The reaction O-H* + ZrCl4 → O-ZrCl3* + HCl at a full inhibitor layer of aniline (bound by aniline + OH* → C6H6N* + H2O; 4.2 per nm²) on amorphous HfO2 film surface with an areal OH density of 6.7/nm² (1.19 nm² cell) was studied in ωB97M-V//r²SCAN+rVV10 (remark: not checked against measurements; one patch of a glass that a learned potential made), where its transition-state energy relative to the separated reactants equals 0.26 eV, its activation energy from the adsorbed state equals 0.98 eV, its ΔE‡ shift of the TS level by the inhibitor (inhibited − uninhibited, best site on each) equals 1.92 eV, its reaction energy before product desorption, relative to the separated reactants equals -1.03 eV and its ΔE_rxn (separated reactants → separated products) equals -0.76 eV.

The reaction AlCl3 → AlCl2* + Cl* at a full inhibitor layer of butanethiol (bound by BuSH → C4H9S* + ½ H2; 6.1 per nm²), less one molecule per cell, on W(110) (clean surface) (1.48 nm² cell) was studied in rev-vdW-DF2//r²SCAN+rVV10 (remark: not checked against measurements; the inhibitors move aside, over an unknown barrier; the reference layer relaxed to a lower form; the top may be a constrained point on the way into the layer), where its transition-state energy relative to the separated reactants equals 0.48 eV.

The reaction [C8H18O3P]H* + Ru(EtCp)2 → [C8H18O3P]Ru(EtCp)* + EtCpH (Ru(EtCp)2 = bis(ethylcyclopentadienyl)ruthenium) at a full inhibitor layer of octylphosphonic acid (bound by OctPO3H2 → PC8H18O3* + ½ H2; 5.7 per nm²), less one molecule per cell, on Ru(0001) (clean surface) (1.57 nm² cell) was studied in optB88-vdW//r²SCAN+rVV10 (remark: not checked against measurements; a product has no bond to the surface, and might desorb; the reference layer relaxed to a lower form), where its reaction energy before product desorption, relative to the separated reactants equals 1.81 eV.

Within optB88-vdW//r²SCAN+rVV10, the reaction O-H* + Ir(MeCp)(chd) → O-Ir(chd)* + MeCpH (Ir(MeCp)(chd) = (1,3-cyclohexadiene)(methylcyclopentadienyl)iridium) at a full inhibitor layer of (dimethylamino)trimethylsilane (bound by SiMe3(NMe2) + H* → SiC3H9* + C2H7N; 0.7 per nm²) on methylated a-SiO2 representing SiOCH, with surface densities of 2.8 nm⁻² for Si-CH3 and 1.4 nm⁻² for OH (1.45 nm² cell) (remark: not checked against measurements; one patch of a glass that a learned potential made; the slab may have a lower form) is found to have a transition-state energy relative to the separated reactants of 0.78 eV, an activation energy from the adsorbed state of 1.67 eV, a ΔE‡ shift of the TS level by the inhibitor (inhibited − uninhibited, best site on each) of 0.36 eV, a reaction energy before product desorption, relative to the separated reactants of 0.03 eV and a ΔE_rxn (separated reactants → separated products) of 1.28 eV.

H2 adsorbed on a full inhibitor layer of trimethoxy(phenyl)silane (bound by SiPh(OMe)3 → SiC8H11O2* + CH3O*; 1.1 per nm²) on clean TiN(100) surface (1.78 nm² cell, gas at 10 Pa) was studied in transition-state theory on optB88-vdW//r²SCAN+rVV10 (remark: r2SCAN+rVV10 missed its lab check on layers' densities and losses), where its log10 of the equilibrium fractional coverage by the intact molecule at 250 °C, ignoring reactions equals -8.9.

(cyclopentadienyl)tris(dimethylamido)hafnium adsorbed on Cu(100) (clean surface) (1.01 nm² cell) was studied in r²SCAN+rVV10 (remark: crowded by its periodic images; the adsorbed molecule has a nearly broken bond), where its d(Hf_ads–Cu_surf), shortest equals 2.77 Å, its d(C_ads–Cu_surf), shortest equals 2.15 Å, its d(N_ads–Cu_surf), shortest equals 2.24 Å, its percentage elongation of the most stretched Hf-C bond of the adsorbate equals 119 % and its net QTAIM (Bader) charge of the adsorbed species equals -0.01 e.